Task: estimate the r2SCAN-D4//ωB97X-D3(BJ) result for the gas-phase dissociative electron attachment e⁻ + SiMeBr2 → SiMeBr + Br⁻ (remark: not checked against measurements).
Answer: thermochemical threshold energy at 0 K -0.33 eV